HSE06 gives tetragonal CsRbK4Te2H2 (I4/mmm, No. 139) (remark: doubtful: it includes the strain energy of another functional's geometry) an energy of mixing from RbK2TeH and CsK2TeH in the P4/mmm structure of 0.223 meV/atom.